Simulation summary

Within HSE, a Zn monovacancy ($\mathrm{V_{Zn}}$) in wurtzite ZnO (charge -1, spin 1/2, about Cs symmetry, nucleus: Zn with 4 O at 1.96 to 1.98 Å, 3.56 Å from the atom with the most spin) is found to have an eQV_zz/h (⁶⁷Zn) of -2.24 MHz, an asymmetry of the EFG tensor of 0.10, an integrated spin magnetization in the atom's Voronoi volume of -0.001 electrons, a N$_{p}$↑ − N$_{p}$↓ in the atom's PAW sphere of -0.001 electrons and a d-orbital spin population in the atom's PAW sphere of 0.001 electrons.